First-principles data

An O atom (bonded to 2 Ga and 1 Zn; 2.39 Å from the defect) at an O vacancy (charge +2; the missing O was bonded to 2 In and 2 Zn; nearest metals In at 2.4 Å, Zn at 2.4 Å, In at 2.4 Å, Zn at 2.5 Å and Zn at 3.2 Å) in a-InGaZnO₄ model prepared by cooling at 270 K/ps was studied in r2SCAN (remark: not checked against measurements; a learned potential made the glass; without the cell's charged background, about 0.2 eV higher per unit of positive charge; with the core hole its sign may differ), where its initial-state O 1s binding-energy shift (relative to its element's mean in the defect-free film) equals 0.16 eV and its initial-state O 1s binding-energy shift (relative to the same atom without the defect) equals 0.40 eV.